DFT results

formula; space group; system; experimental value; functional; remark; result
(SF3)(BF4); P-4; -; -; HSE06+D3; -; magnetization M 0.00 μ_B/atom
divanadium carbide (V2C); P-3m1; (01-13) slab; -; DFT (r2SCAN); -; work function Φ 4.05 eV
La2YGa3Al2O12; I4_1/acd; -; -; DFT (r2SCAN); -; "shear modulus μ 90 GPa; Young's modulus E 230 GPa"
ThPbSb; P4/nmm; -; -; r2SCAN+rVV10; -; ΔHf -0.70 eV atom⁻¹
cubic zirconium carbide; -; -; formation enthalpy = -181.7 kJ/mol (B1, 298 K); DFT-PBEsol; -; ΔHf -0.92 eV atom⁻¹
BeZn2GeP2Se2; P-4m2; -; -; DFT (r2SCAN); -; mean atomic volume 19.9 Å³ per atom
terbium vanadate (TbVO4); I4_1/amd; -; -; full matrix elements in PBEsol, on HSE06's bands; -; μp (full-matrix-element calculation) 2 cm²/(V s)
NaSc2PS2; R-3m; -; -; r2SCAN+rVV10; -; "shear modulus μ 44 GPa; Young's modulus E 109 GPa"
InGaAsP; Pmm2; start: r²SCAN, carriers: holes; -; G₀W₀@r2SCAN; -; "single-shot GW effective mass of holes in the lightest direction 0.12 m_0; G₀W₀ quasiparticle hole mass in the direction of largest mass 1.60 m_0; assured hole DOS mass mdh from single-shot GW 0.37 m_0; hole complexity factor (G0W0) 1.5; assured Nv*K* for holes from single-shot GW 1.5"
Au2Cd3; Cmcm; -; -; DFT (r2SCAN); -; "volumetric mass density 12.70 g/cm3; energy above the lowest-energy combination of other phases 34 meV/atom; cohesive energy of the solid 2.19 eV atom⁻¹; DOS(EF) 0.26 per eV per atom"
AuRhS2; Pmmm; -; -; DFT (r2SCAN); the magnetic order is undecided; magnetization M 0.00 μ_B/atom
ilmenite-type zinc metastannate; R-3; -; -; hybrid DFT (HSE06); -; mean atomic volume 11.4 Å³ per atom
OsGe2; C2/m; (111) surface; -; DFT (r2SCAN); -; work function Φ 4.84 eV
Hg2TlBi2; I4/mmm; -; -; r2SCAN+rVV10; -; mean atomic volume 28.4 Å³ per atom
Ba3Ru4O12; Im-3m; -; -; DFT (r2SCAN); -; "volumetric mass density 6.75 g/cm3; energy above the lowest-energy combination of other phases 109 meV/atom; cohesive energy of the solid 5.20 eV atom⁻¹; DOS(EF) 0.24 per eV per atom"
Y3InO; Pm-3m; spin-orbit: if heavy; -; isotropic Eliashberg theory in r2SCAN; -; r2SCAN superconducting transition temperature from isotropic Eliashberg theory including any spin-orbit correction 0.4 K